| Crystal | Symmetry | Case | Functional | Calculated energy gap [eV] | measured |
|---|---|---|---|---|---|
| Fe3Ir13 | Amm2 | - | r2SCAN | 0.00 | - |
| Cd₄Mg₂SeTe₅ | Cm | - | revPBE0 | 2.56 | - |
| In2Te5 | C2/m | - | mTASK | 0.00 | - |
| WAl5 | R32 | -1% biaxial strain in the (10-10) plane | r2SCAN+SOC | 0.00 | - |
| cubic TiS2 | Fd-3m | - | ωB97X | 4.26 | TiS2 (C6, P-3m1): optical gap 0.7 eV (298 K, Ti1+xS2, x near 0) |
| ilmenite-type ZnSiO₃ | - | +2% biaxial (101̄0) strain at constant perpendicular cell length | PBEsol+D3 | 3.53 | - |
| ZrSn₂PtS₈ | P3m1 | - | RS-DDH | 1.27 | - |
| Ta₂W₃Al₂ | R3̄m | - | HSEsol+SOC | 0.00 | - |